First-principles data

With r²SCAN+U, we obtain for Rb$_{4}$MnF$_{6}$ [R$\bar{3}$c, rhombohedral] a bulk modulus K of 31 GPa.
Calculations on LaRuPO [P4/nmm, tetragonal] with r²SCAN yield a bulk modulus K of 114 GPa.
Calculations on ScZrPd2 [P4/mmm] with r²SCAN yield a bulk modulus K of 130 GPa.
Calculations on Nd2AlGe6 [C2/m] with r²SCAN yield a bulk modulus K of 79 GPa.
With r²SCAN+U, we obtain for RbBaMnO$_{4}$ [Pnma, orthorhombic] a bulk modulus K of 54 GPa.
With r²SCAN+rVV10, we obtain for C$_{13}$H$_{12}$O$_{4}$ [P2$_{1}$, monoclinic] a bulk modulus K of 13 GPa.
Calculations on SrPdCuGa2 [P4/nmm] with r²SCAN yield a bulk modulus K of 70 GPa.
With r²SCAN, we obtain for K2Sn(NH2)6 [R-3] a bulk modulus K of 14 GPa.
Calculations on La$_{2}$RuIrB$_{2}$N$_{2}$ [P$\bar{4}$m2, tetragonal] with r²SCAN yield a bulk modulus K of 185 GPa.
Calculations on Hg2AsCl2 [C2/m] with r²SCAN+rVV10 yield a bulk modulus K of 46 GPa.
With r²SCAN, we obtain for LaRh2P [Cmcm] a bulk modulus K of 143 GPa.
Calculations on Tl(NO$_{3}$)$_{2}$ [P1, triclinic] with r²SCAN yield a bulk modulus K of 10 GPa.
With r²SCAN+rVV10, we obtain for In$_{8}$Bi$_{3}$ [C2/m, monoclinic] a bulk modulus K of 42 GPa.
With r²SCAN, we obtain for B1 holmium monosulfide a bulk modulus K of 108 GPa.
Calculations on SmCuP2 [I4/mmm] with r²SCAN yield a bulk modulus K of 109 GPa.
With r²SCAN+rVV10, we obtain for SrSe$_{2}$ [C2/c, monoclinic] a bulk modulus K of 40 GPa.